ZnBe3Se4 (space group P-43m), Li on Zn's site, in the growth that favours it most / r2SCAN with HSE06 band edges (remark: further charges may be stable) / defect formation energy at the valence band maximum (q = 0): 1.28 eV / defect formation energy at the valence band maximum (q = -1): 1.49 eV